Calculated properties

## a free-standing (101) film of 6 cation layers cut from tetragonal (P42/nmc) HfO2, indexed on a 3.6 × 3.6 × 5.2 Å cell, 1×2 cell, bare, doped with 1 Si for Hf per 89 Å² cell, dopants in the second cation layer
PBEsol on r2SCAN+rVV10 geometries results
remark: the same calculation in r2SCAN+rVV10 missed its lab check
energy of segregation from the middle of the slab (negative if exothermic): -0.227 eV per Si

## gaseous SiOClBr, name: bromochlorooxosilicon
PBE0-D3(BJ)//ωB97X-D3(BJ) results
remark: not checked against measurements
vertical first electron affinity: 0.57 eV
adiabatic electron affinity (AEA): 2.00 eV
first VDE of the corresponding monoanion: 3.21 eV

## hcp Ru(0001) surface with a single Si adatom per surface supercell, cell cross-section parallel to the surface: 101 Å²
LAK + Boltzmann transport results
remark: the same calculation in r2SCAN missed its lab check
diffusivity of surface scattering, 1 - p (0 if perfectly specular): 0.368
excess resistivity × film thickness per surface, thick-film limit: 2.64 μΩ cm nm
defect cross-section for diffuse scattering: 33.7 Å²
resistivity-thickness product increment from surface defects, per unit areal density (1 nm⁻²), referenced to the clean surface: 2.42 μΩ cm nm

## a-InGaZnO<sub>4</sub> (cooling rate 3 K/ps), Ga atom (neighbours O at 1.83, 1.85 and 1.90 Å; nearest metal Ga at 3.12 Å; 1.83 Å from the defect) with the most spin in its sphere at an O vacancy (charge +1; the missing O was bonded to 1 Ga and 3 Zn; nearest metals Ga at 1.8 Å, Zn at 2.1 Å, Zn at 2.9 Å, Zn at 3.1 Å and Ga at 3.3 Å)
DFT (r2SCAN) results
remark: not checked against measurements; a learned potential made the glass; it may ionize in a larger cell; this method's Ga and In couplings were 30 to 70% too small in two measured radicals; the isotropic part lacks core polarization; this form is never the stable one in HSE06
isotropic hyperfine coupling a<sub>iso</sub> of gallium-69: 2218 MHz
smallest-magnitude principal value of the ⁶⁹Ga hyperfine tensor: 2145 MHz
principal value of A(⁶⁹Ga) with the second-largest magnitude: 2147 MHz
principal ⁶⁹Ga hyperfine coupling constant of largest magnitude: 2362 MHz

## NH<sub>3</sub> adsorption on GaN(0001) with Cl coverage of three quarters relative to the top Ga atoms, undissociated, 0.95 molecules/nm²
ωB97M-V//r2SCAN+rVV10 results
remark: not checked against measurements; distant slab atoms move, so it may depend on the cell's size; the slab has an unscreened polarization field; at best metastable, as a reacted form is lower in r2SCAN+rVV10
ΔE<sub>ads</sub> (negative means binding): -1.44 eV

## freestanding (001)-oriented monoclinic HfO<sub>2</sub> (P21/c) thin film with a thickness of 6 cation layers, 2×1 cell, bare, doped with 2 Y for Hf and 1 O vacancy per 53 Å² cell, dopants in the outermost cation layer
PBEsol on r2SCAN+rVV10 geometries results
remark: the same calculation in r2SCAN+rVV10 missed its lab check; the doped film is only metastable with the dopants in the middle
ΔE<sub>seg</sub> of Y from the middle of the slab (favorable if < 0): -1.060 eV per Y

## α-Al2O3 (R-3c), interstitial Co, net spin 0 μB at charge -1 and 1 μB at charge -2
hybrid DFT (HSE06) results
remark: a lower electronic state was found; such values missed their lab check
reorganisation energy λ for q = -1, starting at the q = -2 equilibrium geometry: 3.24 eV

## VO(OH) + O⁺ + 2e⁻ channel in the electron ionization of gas-phase VO<sub>2</sub>(OH)
ωB97M-V//ωB97X-D3(BJ) results
remark: not checked against measurements; unsure, as CCSD(T) disagrees
thermodynamic threshold (T = 0 K): 19.04 eV

## monoclinic hafnium dioxide, interstitial C (C<sub>i</sub>), charge state +2, C1 symmetry
DFT (r2SCAN) results
average distance between the defect C atom and 2 neighboring O atoms: 1.321 angstrom
total magnetic moment (spin contribution): 0 μB

## amorphous In-Ga-Zn oxide (In:Ga:Zn = 1:4:1), O atom (bonded to 2 Ga and 2 Zn; 2.91 Å from the defect) at an O vacancy (charge 0; the missing O was bonded to 3 Ga; nearest metals Ga at 1.5 Å, Ga at 1.7 Å, Ga at 2.3 Å, Ga at 3.1 Å and Zn at 3.1 Å)
DFT (r2SCAN) results
remark: such values missed their lab check; a learned potential made the glass
¹⁷O C_Q: -2.69 MHz
asymmetry parameter η of the electric field gradient tensor: 0.31

## α-cristobalite SiO2(101) with 4.9 single silanols per nm², band of the antisymmetric Ru-C stretch of CH bonded to two C and Ru (mixed with the skeletal bend at CH bonded to two C and Ru; one mode per cell) at the reacting site after the step O-H* + Ru(EtCp)(dmpd) → O-Ru(EtCp)* + Hdmpd (dmpd = 2,4-dimethylpentadienyl), 1.6 nm² cell
r2SCAN+rVV10 results
remark: such values missed their lab check in r2SCAN+rVV10; the product may have lower forms
harmonic normal-mode frequency: 489 cm-1
vibrational wavenumber in the harmonic approximation with hydrogen exchanged for deuterium: 459 cm-1

## EtCpH* on Ir(111), EtCpH: 1-ethylcyclopentadiene
rev-vdW-DF2 results
remark: this method missed its lab check on binding energies
ΔG of adsorption at 200 °C and a pressure of 10 Pa, harmonic adsorbate model: -1.07 eV
ΔG of adsorption at 300 °C and a pressure of 10 Pa, harmonic adsorbate model: -0.76 eV
ΔG of adsorption at 400 °C and a pressure of 10 Pa, harmonic adsorbate model: -0.45 eV

## reaction acac* → CH<sub>3</sub>CCHC(CH<sub>3</sub>)O* + O* on Co/Si-terminated CoSi(100), acac: acetylacetonate
harmonic transition-state theory on rev-vdW-DF2 results
remark: this method missed its lab check on barriers; the barrier may be too low, as DFT didn't follow the whole path
log10(k<sub>f</sub>/s⁻¹) at 200 °C: 3.6
log10(k<sub>f</sub>/s⁻¹) at 300 °C: 5.1
log10(k<sub>f</sub>/s⁻¹) at 400 °C: 6.2
log10 of the reverse rate constant in s⁻¹ at 300 °C, per site at unit coverages: 5.0

## the gas-phase dissociation Ir(O)H2⁺ → IrH2 + O⁺
ωB97M-V//ωB97X-D3(BJ) results
remark: not checked against measurements
dissociation energy D_0: 9.04 eV

## MgCl<sub>2</sub>(s) (R-3m), etch reaction MgCl2(s) + pyridine(g) → MgCl2(py)(g) (py = pyridine)
rev-vdW-DF2//r2SCAN+rVV10 results
remark: only r2SCAN+rVV10 has a lab check's verdict
overall reaction energy, normalized per atom removed: 1.01 eV

## cubic Ta (tantalum metal) (No. 229), interstitial O (O<sub>i</sub>), ground-state configuration, O adjacent to 6 Ta
DFT (r2SCAN) results
remark: rough, from a coarse k-mesh
relaxation volume: 6.7 Å^3